formula; symmetry; theory; elastic Debye temperature [K]
Si11 Sn3; #119; DFT-PBEsol; 428.8